Crystal & Symmetry & System & Functional & Remark & Result \\
\hline
Ti2AlN & P63/mmc & Ge migration by the vacancy mechanism, on Al's site, paired with a vacancy of Al & RPBE on r2SCAN geometries & not checked against measurements; activation energies built on it missed their lab check & E$_m$ in the (001) plane 0.75 eV; highest saddle-point energy for solute jumps, relative to the most stable solute–vacancy pair 0.55 eV \\
diffusion of the pair of substitutional Cu and a vacancy on Ni sites along the Σ7 (321)[-111] symmetric tilt grain boundary in CsCl-type NiAl & - & - & r²SCAN & not checked against measurements & energy barrier to migration along [$\bar{1}$11] 2.13 eV; energy barrier to migration along [1$\bar{4}$5] 2.21 eV; migration barrier along the easiest direction, referenced to bulk -0.69 eV; migration barrier in the easiest direction minus the bulk's, plus the segregation energy -1.06 eV \\